{"formula": "interstitial-type N defect near the boundary of non-crystalline Al2O3 on non-crystalline InGaZn4O7", "case": "1.7 Å into amorphous InGaZn4O7 from interface 1, bonded to 1 Al + 2 O at charge +3 and to 1 O + 3 Zn at charge -1", "xc": "TASK", "remark": "one site in one model; the glass itself may hold the carrier; not converged with the cell's size; its depth differs with its charge; the same calculation in HSE06 missed its lab check", "defect level (+3/+2) above EV of a-InGaZn4O7 [eV]": 0.60, "defect level (+2/0) above EV of a-InGaZn4O7 [eV]": 1.58}
{"formula": "La substituting for Hf near the a-HfO2/a-InGaZn4O7 interface", "case": "0.8 Å from interface 1 in a-HfO2, coordinated by 5 O", "xc": "HSE06", "remark": "one site in one model; a metastable level; this method missed its lab check", "defect level (0/-1) above EV of a-InGaZn4O7 [eV]": 1.15, "depth of the (0/-1) defect level below the conduction band edge of amorphous InGaZn4O7 [eV]": 1.32, "defect level (0/-1) above EV of a-HfO2 [eV]": 0.88, "depth of the (0/-1) defect level below the conduction band edge of amorphous HfO2 [eV]": 4.68}